Crystal & System & Method & Remark & E_bind(H) w.r.t. H_i 5.0 Å into Al0.25Ga0.75N, positive if bound, E_F at CBM(Al0.25Ga0.75N) [eV] \\
\hline
an N vacancy with added H near the interface of Al2O3 on Al0.25Ga0.75N(0001) & 1.5 Å into the Al0.25Ga0.75N from interface 1, the Ga face, (0001), of Al0.25Ga0.75N against Al2O3 & r²SCAN & one site in one model; the defect moves or rebonds away from this site; includes a wider rearrangement of the stack; not checked against measurements & 1.24 \\